Computed values

compound; symmetry; system; functional; remark; result
zinc-blende SiGe; -; interstitial Fe atom, chemically ordered alloy, most stable configuration at every charge state; hybrid DFT (HSE06); not checked against measurements; "change in formation energy at a hydrostatic volume change of -1.5% (charge +1, Fermi level at the valence band top) 59 meV; change in formation energy at a hydrostatic volume change of +1.5% (charge +1, Fermi level at the valence band top) -56 meV; change in formation energy at -2% biaxial strain in the (001) plane in the most favourable orientation (charge +1, Fermi level at the valence band top) 199 meV; change in formation energy at +2% biaxial strain in the (001) plane in the most favourable orientation (charge +1, Fermi level at the valence band top) 74 meV; change in formation energy at -1% strain under uniaxial stress along [110] in the most favourable orientation (charge +1, Fermi level at the valence band top) 91 meV; change in formation energy at +1% strain under uniaxial stress along [110] in the most favourable orientation (charge +1, Fermi level at the valence band top) 14 meV"
3C-SiC; -; Cr replacing Si, each chemical potential set to the energy per atom of the pure element; r2SCAN with HSE06 band edges; not checked against measurements; "formation energy with Fermi level in mid gap 2.36 eV; most stable charge with Fermi level in mid gap 0.00 e"
C; #227; Mo on a lattice site, 1 × 10²⁰ cm⁻³ defects in the -1 charge state, 1 unpaired electron each, excluding scattering by free carriers; HSE06 (partly with r2SCAN force constants) + T-matrix and Boltzmann transport; "the same calculation in r2SCAN missed its lab check on dopants that give free carriers; leaves out scattering by the defect's spin or reorientation; rough, as its electronic state depends on the k-points; the force constants are rough"; "mean phonon-defect scattering rate (4 THz) 11 ns⁻¹; mean phonon-defect scattering rate (6 THz) 620 ns⁻¹; mean phonon-defect scattering rate (8 THz) 49 ns⁻¹; mean phonon-defect scattering rate (12 THz) 70 ns⁻¹; mean phonon-defect scattering rate (16 THz) 170 ns⁻¹; mean phonon-defect scattering rate (24 THz) 130 ns⁻¹"
CH3CH* → CH2CH* + H* on Ni/Si-terminated NiSi(111); -; -; optB88-vdW//rev-vdW-DF2; not checked against measurements; reaction energy (each species adsorbed separately) -0.64 eV
bare monoclinic HfO2(-111) substrate; -; ordered monolayer of the thiol C11H24OS (R-SH → RS* + H*, R = 11-hydroxyundecyl, H* on a surface anion); r2SCAN+rVV10 on rev-vdW-DF2 geometries; "not checked against measurements; a small difference, which magnifies errors; at one density or more, protons moved, so the layer isn't quite the equation's product"; reaction energy per added molecule (on going from 2.29 to 4.58 per nm², negative if favourable) -1.9 eV
gaseous Ti(OiPr)⁺; -; triplet, cation of: isopropoxotitanium; ωB97X-D3(BJ); -; Ti-O distance 1.712 Å
R3m-phase InGaZnO4 doped on the In site at Sc/(Sc + In) = 25 at.% (3.1×10²¹ Sc atoms/cm³); -; gallium and zinc occupying different crystal layers, neutral dopant superlattice, r2SCAN cell parameters of the undoped host, SOC excluded; HSE06 on r2SCAN geometries; not checked against measurements; dopant scattering potential for electrons (rms matrix element times cell volume, between states 1.12 Å⁻¹ apart and 2.69 eV from the band edge) 5 eV Å³
HfCp(NMe2)3 adsorbed on α-cristobalite SiO2(101) with 2.4 OSiMe3 and 2.4 OH per nm²; -; not dissociated, surface concentration 0.61E14 cm-2; r2SCAN+rVV10; "distant slab atoms move, so it may depend on the cell's size; one of several forms of this termination"; "deformation energy of the surface 0.07 eV; deformation energy of the adsorbate 0.03 eV; interaction energy of the deformed adsorbate and surface -0.86 eV; nonlocal dispersion term of the adsorption energy -0.66 eV"